Computed values

HSE06 predicts that the (101) surface of Sr2Pd (space group I4/mcm) (10.1 Å film) has a density of states within about 0.2 eV of the Fermi energy of 0.530 states/eV per atom.